Calculated properties

ScPd$_{2}$Sb (I4/mmm, #139) / DFT-r2SCAN / V$_{zz}$ at the Sc nucleus: 0.97 ×10²¹ V/m² / (V$_{xx}$ − V$_{yy}$)/V$_{zz}$ at the Sc site: 0.00 / unsigned quadrupole coupling constant (QCC) of Sc: 5.18 MHz / highest nuclear quadrupole resonance frequency of scandium: 1.11 MHz / V$_{zz}$ at the Pd nucleus: 2.16 ×10²¹ V/m² / (V$_{xx}$ − V$_{yy}$)/V$_{zz}$ at the Pd site: 0.00
Ba$_{2}$AgZn$_{3}$Ga$_{4}$ (P$\bar{4}$m2, #115) / DFT-r2SCAN / C$_{11}$: 96.6 GPa / C$_{12}$: 19.0 GPa / C$_{13}$: 41.3 GPa / C$_{33}$: 76.6 GPa / C$_{44}$: 35.8 GPa / C$_{66}$: 21.1 GPa
BaCuBi$_{2}$ (Cmcm, #63) / r²SCAN+rVV10 / average QTAIM charge of Ba: 1.27 e / average QTAIM charge of Cu: -0.15 e / average QTAIM charge of Bi: -0.56 e
NiFe2Br6Cl2 (P-3) / r²SCAN+U+rVV10 shifted to the HSE06 gap / ordinary refractive index at 589 nm: 2.20 / index of refraction along c at a wavelength of 589 nm: 2.19
CaYAgTe$_{2}$S (Cmcm, #63) / r²SCAN+rVV10 / conduction-band effective mass: 0.60 m_e
CaMnO$_{2}$ (R$\bar{3}$m, #166) / r²SCAN+U / bulk modulus B$_{0}$: 136 GPa
BaMg2Ga4 (Immm) / DFT-r2SCAN / theoretical energy gap: 0.0 eV
Ti$_{3}$GaC (Cmcm, #63) / DFT-r2SCAN / average QTAIM atomic volume of Ti: 11.1 Å³ / average QTAIM atomic volume of Ga: 23.2 Å³ / average QTAIM atomic volume of C: 13.7 Å³
NaBi2MnO6 (R3) / DFT-HSE06 / theoretical energy gap: 1.3 eV
BaTbMn2O6 (P21/c) / r²SCAN+U / average QTAIM charge of Ba: 1.56 e / average QTAIM charge of Tb: 2.22 e / average QTAIM charge of Mn: 1.89 e / average QTAIM charge of O: -1.26 e
LiBaAcO3 (Cmcm) / DFT-r2SCAN / energy spacing of the two uppermost valence bands: 0.00 eV
Cs(H$_{2}$SeO$_{3}$)(HSeO$_{3}$) (P1, #1) / DFT-r2SCAN / energy above hull (E$_{hull}$): 0.0 meV per atom / E$_{coh}$ per atom: 3.58 eV per atom / mass per unit volume: 3.76 g cm⁻³
Y4SnC2S (P-6m2) / DFT-r2SCAN / interband contribution to ε$_{2}$ at 0.5 eV: 0.68 / interband contribution to ε$_{2}$ at 0.75 eV: 0.31 / interband contribution to ε$_{2}$ at 1 eV: 5.2 / interband contribution to ε$_{2}$ at 1.25 eV: 11 / interband contribution to ε$_{2}$ at 1.5 eV: 17 / interband contribution to ε$_{2}$ at 2 eV: 9.0
LaCo$_{2}$Al (P6$_{3}$/mmc, #194) / DFT-r2SCAN / theoretical energy gap: 0.0 eV
SrLaAuSn (F-43m) / DFT-r2SCAN / interband contribution to ε$_{2}$ at 3 eV: 6.6 / interband contribution to ε$_{2}$ at 5 eV: 6.1
Zr6C2O (Pnnm) / DFT-r2SCAN / bulk modulus B$_{0}$: 152 GPa
Mg$_{2}$Pd$_{4}$Ga$_{3}$ (C2/m, #12) / DFT-r2SCAN / V$_{zz}$ at the Mg nucleus: 1.16 ×10²¹ V/m² / (V$_{xx}$ − V$_{yy}$)/V$_{zz}$ at the Mg site: 0.25 / unsigned quadrupole coupling constant (QCC) of Mg: 5.56 MHz / highest nuclear quadrupole resonance frequency of magnesium: 1.65 MHz
CdSnSbAs (R3m, #160) / r²SCAN+rVV10 / V$_{zz}$ at the Cd nucleus: 14.3 ×10²¹ V/m² / (V$_{xx}$ − V$_{yy}$)/V$_{zz}$ at the Cd site: 0.00 / V$_{zz}$ at the Sn nucleus: -9.38 ×10²¹ V/m² / (V$_{xx}$ − V$_{yy}$)/V$_{zz}$ at the Sn site: 0.00 / V$_{zz}$ at the Sb nucleus: -15.8 ×10²¹ V/m² / (V$_{xx}$ − V$_{yy}$)/V$_{zz}$ at the Sb site: 0.00
Ba$_{8}$SrMg$_{4}$H (I4/m, #87) / DFT-r2SCAN / ΔE$_{f}$: -0.1 eV per atom
TbYGeBr$_{2}$ (P3m1, #156) / r²SCAN+rVV10 / Tb–Ge nearest-neighbor distance: 2.86 Å / Y–Ge nearest-neighbor distance: 2.86 Å / Y–Br nearest-neighbor distance: 2.95 Å / Tb–Br nearest-neighbor distance: 2.96 Å
C$_{14}$H$_{13}$Cl$_{2}$NO$_{3}$ (P$\bar{1}$, #2) / r²SCAN+rVV10 / conduction-band density-of-states effective mass: 8.4 m_e / effective density of states in the conduction band at room temperature: 6.1e+20 cm⁻³ / energy separation to the next conduction band: 0.00 eV / hole eff. mass: 16 m_e / density-of-states mass m$_{d}$* for holes: 10 m_e / hole effective density of states (Nv) at room temperature: 8.3e+20 cm⁻³
Y$_{4}$CuAg$_{2}$Zn (R$\bar{3}$m, #166) / DFT-r2SCAN / average QTAIM atomic volume of Y: 17.2 Å³ / average QTAIM atomic volume of Cu: 26.5 Å³ / average QTAIM atomic volume of Ag: 30.1 Å³ / average QTAIM atomic volume of Zn: 26.9 Å³
Ti$_{4}$Ta$_{2}$Nb$_{2}$W (P$\bar{1}$, #2) / DFT-r2SCAN / C$_{11}$: 218 GPa / C$_{12}$: 120 GPa / C$_{13}$: 131 GPa / C$_{22}$: 224 GPa / C$_{23}$: 124 GPa / C$_{33}$: 218 GPa
MnNi4 (Immm) / DFT-r2SCAN / ω$_{p}$: 6.07 eV / root mean square (RMS) electron velocity on the Fermi surface: 4.83 ×10⁵ m/s / ρ$_{0λ}$ product: 8.48 ×10⁻¹⁶ Ω m² / ω$_{p}$,min: 5.55 eV / plasma frequency along the direction where it is highest: 6.64 eV / ρ$_{0λ}$ along the best axis: 6.12 ×10⁻¹⁶ Ω m²
Na$_{6}$InSn$_{2}$ (R$\bar{3}$m, #166) / DFT-r2SCAN / average QTAIM charge of Na: 0.76 e / average QTAIM charge of In: -0.96 e / average QTAIM charge of Sn: -1.81 e
BaMnGe$_{2}$S$_{6}$ (C2/c, #15) / DFT-r2SCAN / average QTAIM charge of Ba: 1.54 e / average QTAIM charge of Mn: 1.30 e / average QTAIM charge of Ge: 1.42 e / average QTAIM charge of S: -0.95 e
Pr$_{2}$MgIrO$_{6}$ (P2$_{1}$/c, #14) / DFT-HSE06 (remark: 4f moments left out) / magnitude of the largest Ir magnetic moment within atomic spheres: 0.51 μ_B
C14H14Cl2N4Zn (P21) / r²SCAN+rVV10 / V$_{zz}$ at the Zn nucleus: -0.66 ×10²¹ V/m² / (V$_{xx}$ − V$_{yy}$)/V$_{zz}$ at the Zn site: 0.86 / unsigned quadrupole coupling constant (QCC) of Zn: 1.94 MHz / highest nuclear quadrupole resonance frequency of zinc: 0.524 MHz
Tb$_{2}$Hf$_{2}$O$_{5}$S$_{2}$ (I4/mmm, #139) / DFT-r2SCAN / conduction-band density-of-states effective mass: 0.98 m_e / effective density of states in the conduction band at room temperature: 2.4e+19 cm⁻³ / energy separation to the next conduction band: 0.18 eV / hole eff. mass: 0.77 m_e / density-of-states mass m$_{d}$* for holes: 2.5 m_e / hole effective density of states (Nv) at room temperature: 9.9e+19 cm⁻³
chursinite (Hg$_{3}$AsO$_{4}$) / DFT-r2SCAN / C$_{11}$: 41.7 GPa / C$_{12}$: 23.3 GPa / C$_{13}$: 28.3 GPa / C$_{22}$: 63.6 GPa / C$_{23}$: 42.4 GPa / C$_{33}$: 58.5 GPa
TiTeSe (C2/m, #12) / r²SCAN+rVV10 / average interband ε₂ between 800 and 2500 nm: 22
Ti$_{3}$Ir$_{2}$CuGa$_{2}$Al (Amm2, #38) / DFT-r2SCAN / D(E$_{F}$): 0.23 per eV per atom